Calculations on Pd6Au5Bi [Immm, orthorhombic] with DFT (r2SCAN) yield a G of 37 GPa and a modulus of elasticity of 103 GPa.
Calculations on TiRhSn [F-43m] with DFT (r2SCAN) yield a volume of 19 A^3/atom.
With hybrid DFT (HSE06), we obtain for SrZrSi2O7 [P21/c, monoclinic] a calculated min. direct gap of 6.74 eV.
Calculations on Nb36MnSi23 [Pmm2, orthorhombic] with DFT (r2SCAN) yield a net magnetization of 0.0 Bohr magnetons per atom.
Calculations on AcMgIn2 [Pnma, orthorhombic] with DFT (r2SCAN) yield a volume of 30 A^3/atom.
Calculations on CaPdPb [P-62m, hexagonal] with DFT (r2SCAN) yield a net magnetization of 0.0 Bohr magnetons per atom.
Calculations on a Cu interstitial defect (Cu_i) in BaTi5O11 [P21/c, monoclinic] with the study of a defect (r²SCAN, against HSE06's band edges) yield a defect formation energy E_f (E_F at midgap, most favorable chemical potentials) of -0.53 eV and an interstitial incorporation energy of copper from its elemental phase, with the Fermi level at the centre of the band gap of -0.53 eV.
Calculations on TlBiSe2 [R-3m, rhombohedral] with r²SCAN+rVV10 yield a net magnetization of 0.0 Bohr magnetons per atom.